## Rh1 Ti2 in No. 139, (110) surface plane, Rh1 Ti2 termination above Rh1 Ti2
DFT-r2SCAN results
vacuum work function: 4.23 eV

## Al1 N8 Ta7 in No. 225, (311) surface plane, a half layer of Ta termination above N
DFT-r2SCAN results
vacuum work function: 3.63 eV

## Cu1 Hf2 Si4 in No. 63, (010) surface plane, Si termination above Hf
DFT-r2SCAN results
vacuum work function: 4.21 eV

## Er2Ru3Ge5 in Ibam, (110) surface, ending in Er over 2 Ge
DFT-r2SCAN results
vacuum work function: 3.86 eV

## La1 Sn2 in No. 65, (010) surface plane, Sn termination above La
DFT-r2SCAN results
vacuum work function: 3.18 eV

## Sr3Rh8B6 in Fmmm, (010) surface, ending in Sr3Rh2 over 3 B
DFT-r2SCAN results
vacuum work function: 3.58 eV

## Ce3BeCrS7 in P63, (10-10) surface, ending in S over S and Ce
DFT-r2SCAN results
vacuum work function: 4.71 eV

## YMg10Ag2 in Fmmm, (010) surface, ending in 2 Mg over 2 Mg and YMg2
DFT-r2SCAN results
vacuum work function: 3.57 eV

## Co2AlSi2 in P-3m1, (10-10) surface, ending in CoSi over CoSi
DFT-r2SCAN results
vacuum work function: 4.68 eV

## Cu1 Mg3 Rh1 Y3 Zn1 in No. 174, (11-20) surface plane, Y termination above Y and RhCuZn
DFT-r2SCAN results
vacuum work function: 3.01 eV

## Ge4 In1 Ni2 Tm4 in No. 12, (100) surface plane, Ge termination above Tm
DFT-r2SCAN results
vacuum work function: 4.10 eV

## Mg2Ir5GeB2 in P4/mbm, (100) surface, ending in B over Ir
DFT-r2SCAN results
vacuum work function: 5.17 eV

## Al2 Pt3 Zr1 in No. 194, (0001) surface plane, Al termination above Pt
DFT-r2SCAN results
vacuum work function: 4.62 eV

## Sr5In3 in I4/mcm, (112) surface, ending in Sr over 2 Sr
DFT-r2SCAN results
vacuum work function: 2.71 eV

## Hg2 Pt1 in No. 123, (100) surface plane, PtHg termination above Hg
DFT-r2SCAN results
vacuum work function: 4.69 eV

## Co2 In1 Np2 in No. 127, (110) surface plane, Co termination above Np2Co2
DFT-r2SCAN results
vacuum work function: 4.12 eV

## C1 O5 Ti4 in No. 12, (001) surface plane, O termination above Ti
r2SCAN+U results
vacuum work function: 3.12 eV

## half-Heusler TiCoSb in F-43m, (111) surface, ending in Sb over Co
DFT-r2SCAN results
vacuum work function: 4.63 eV

## In2 Ni3 S2 in No. 166, (01-12) surface plane, NiIn2 termination above S
DFT-r2SCAN results
vacuum work function: 4.28 eV

## Cr3Si-type Nb3Rh, (111) surface plane, 3 Nb termination above Rh
DFT-r2SCAN results
vacuum work function: 3.72 eV

## LaRu2Ge2 in I4/mmm, (103) surface, ending in Ru over Ge
DFT-r2SCAN results
vacuum work function: 3.97 eV

## Al3 Mo1 in No. 12, (51-2) surface plane, Al3 Mo1 termination above Al3 Mo1
DFT-r2SCAN results
vacuum work function: 4.49 eV

## hexagonal WSi2 in P6222, (10-10) surface, ending in W over 2 Si
DFT-r2SCAN results
vacuum work function: 4.35 eV
experiment: WSi2 (I4/mmm): work function 4.7 eV (approximate mid-value of reported values)

## Bi2 Fe1 Pd1 Zr2 in No. 122, (001) surface plane, Zr2Bi2 termination above FePd
DFT-r2SCAN results
vacuum work function: 3.36 eV